When SnSi2Ge3 (I-4m2) (+1% biaxial strain in the (001) plane) is calculated with DFT (PBEsol), the cell length a is 4.085 Å and the unit cell dimension c is 17.07 Å. We ran DFT (PBE) on a Ti-for-Nb substitution (Ti(Nb)) in ordered LiTa0.5Nb0.5O3 (R3) (1 in every 4 substituted) and found that its cell length a is 5.182 Å, its unit cell dimension c is 13.94 Å, its average distance from the dopant site to its 6 nearest neighbors is 1.994 Å and its ΔV/V (per-atom volumes) is -0.428 %. When Sb substituting for Ge (site 1 of 4) in Ge4SSe3 (Pm) (25% Sb) is calculated with rev-vdW-DF2, the cell length a is 4.484 Å, the unit-cell edge length b is 3.752 Å, the unit cell dimension c is 11.17 Å and the average distance from the dopant site to its 3 nearest neighbors is 2.814 Å. We ran PBE+D3(BJ) on Bi substituting for Se in 2H-WSe2 (P63/mmc) (1 in 16) and found that its cell length a is 3.284 Å, its unit cell dimension c is 13.04 Å, its average distance from the dopant site to its 3 nearest neighbors is 2.868 Å and its ΔV/V (per-atom volumes) is 2.129 %.